Calculated properties

| Crystal | Space group | Method | Remark | Result |
|---|---|---|---|---|
| α-dipotassium ditelluride | - | r2SCAN+rVV10 | - | density 3.31 g/cm³; energy above competing phases 22 meV/atom; cohesive energy 2.71 eV/atom |
| VO2F (vanadium dioxide fluoride) | P21, no. 4 | r2SCAN+rVV10 | without LO-TO splitting | highest zone-center phonon frequency 980 cm⁻¹ |
| C3 Tb2 W2 | C2/m, no. 12 | PBEsol, at 300 K with vibrations | - | volume at 300 K with vibrations by PBEsol 14.65 Å³ per atom |
| Hf3 Te2 | I4/mmm, no. 139 | PBEsol | - | phonon-limited resistivity at 300 K along the best direction 46.53 μΩ cm; ratio of the highest to the lowest resistivity by direction 3.32; phonon-limited resistivity at 77 K by Ziman's formula 13.23 μΩ cm; rise of the phonon-limited resistivity with temperature at 300 K 0.34 % per K; Drude lifetime of the electrons at 300 K 8.8 fs; plasma energy in PBEsol 3.02 eV |